Computed values

DFT-r2SCAN gives Ge incorporated on the N sublattice in actinium nitride (AcN) in P63mc, hexagonal (substitution level 1/24) an electronic density of states near the Fermi level (within about 0.4 eV) of 0.271 states/eV per atom.